Computed values

r2SCAN+SOC gives Hf3Sn (Pm-3n) a calculated VBM–CBM gap of 0.00 eV.
HSE06 predicts that Ga3Y4BN8 (P3m1) has a calculated VBM–CBM gap of 1.31 eV.
PBEsol gives YFeCd5 (P4/mmm) (-0.8% biaxial strain in the (110) plane) (remark: not the ground state) a calculated VBM–CBM gap of 0.00 eV.
HSE12s predicts that HfPd (Pmma) has a calculated VBM–CBM gap of 0.00 eV.
evGW0@r2SCAN predicts that BaSrTi2Sn4O12 (I4mm) (+2% biaxial strain in the (001) plane) has a calculated VBM–CBM gap of 3.41 eV.
rSCAN gives TiTaAl (P63/mmc) a calculated VBM–CBM gap of 0.00 eV.
CAM-B3LYP predicts that HfSn2S4Se2 (Cm) has a calculated VBM–CBM gap of 3.83 eV.
DD-RSH-CAM predicts that HgSb2SeSCl2 (Cm) (remark: doubtful: the step to a band edge, which was taken from another method's bands, may not hold here) has a calculated VBM–CBM gap of 1.81 eV.
HSE06+D3 gives Ga2TeSe4 (C2/m) a calculated VBM–CBM gap of 1.88 eV.
HSE06 gives GeC2N2Se2 (P-1) a calculated VBM–CBM gap of 2.68 eV.
HSE06 predicts that Sc2CoRh3Sn2 (Fmmm) (+3% uniaxial strain along [100], other dimensions held) has a calculated VBM–CBM gap of 0.00 eV.
PBEsol+DMFT predicts that Ti2NbSiGe5 (C2) (at 8 GPa) has a calculated VBM–CBM gap of 0.00 eV.
r²SCAN gives HgCd2S2Se (P3m1) a calculated VBM–CBM gap of 0.39 eV.
r2SCAN50 predicts that MoTlOCl4 (C2) (+1% uniaxial strain along [001]) has a calculated VBM–CBM gap of 4.53 eV.
WC gives U2Ir2Ga (P4/mbm) a calculated VBM–CBM gap of 0.00 eV.
HSE06 predicts that CsRbPtH4 (I-4m2) (+2% uniaxial strain along [100]) has a calculated VBM–CBM gap of 3.54 eV.
HSE06+D3 gives Kr (P63/mmc) a calculated VBM–CBM gap of 8.65 eV. When Kr (solid) is measured, the band gap is 11.6 eV (between occupied and unoccupied single-particle bands).
GLLB-SC gives a two-dimensional (2D) nanosheet of NbSe2Cl2 (-2% uniaxial strain in its plane, at right angles to a shortest lattice vector) a calculated VBM–CBM gap of 2.29 eV.
DD-RSH-CAM predicts that Rb2ZnPo2 (Ibam) has a calculated VBM–CBM gap of 2.32 eV.
HSE06 predicts that RuNi5Si6 (Pmm2) has a calculated VBM–CBM gap of 0.00 eV.
HSE06 gives SrMgAg2Au3 (C2) (on the lattice of CaMgAg2Au3) a calculated VBM–CBM gap of 0.00 eV.
HSE06 predicts that CaZrN2 (R-3m) (P2/m order with 50% unlike pairs) has a calculated VBM–CBM gap of 1.40 eV.
r²SCAN gives ThRhAs (F-43m) a calculated VBM–CBM gap of 0.88 eV.
r²SCAN gives K2CuAuBr6 (I4/mmm) a calculated VBM–CBM gap of 0.36 eV.
HSE06+D3(BJ) gives C18H12Cl4 (P-1) (remark: doubtful: the cell isn't fully relaxed) a calculated VBM–CBM gap of 2.08 eV.
GW (G0W0 from PBEsol) gives PbCd2HgSe4 (Aem2) a calculated VBM–CBM gap of 1.44 eV.
r2SCAN+D4 gives C11H13ClN2O (P-1) (+0.5% uniaxial strain along [100]) a calculated VBM–CBM gap of 3.34 eV.
PBEsol+D3(BJ) predicts that NaAs3O4I2 (Amm2) (at 4 GPa) has a calculated VBM–CBM gap of 0.48 eV.
HSE06 gives NaCu2VTe4 (P-42m) a calculated VBM–CBM gap of 1.23 eV.
SCAN predicts that Ag2F3 (R-3c) (started as R-3c) has a calculated VBM–CBM gap of 0.00 eV.
r2SCANh gives Li4OBr2 (I4/mmm) a calculated VBM–CBM gap of 6.20 eV.
DD-PBE0 predicts that C14H14N4O4 (P-1) has a calculated VBM–CBM gap of 4.85 eV.